Simulation summary

- MoW3Te8 (space group Imm2), -2% biaxial strain in the (010) plane: r2SCAN+rVV10 strain energy 10.73 meV/atom, ⟨σ∥⟩ (tension positive) -3.376 GPa